First-principles data

r²SCAN run on monoclinic Ga2O3, Pd substituting for Ga, octahedral Ga site, charge +1 finished: on-site force constant of Pd (softest direction) = 34.7 eV/Å², on-site force constant of Pd (intermediate direction) = 41.2 eV/Å², on-site force constant of Pd (stiffest direction) = 42.9 eV/Å²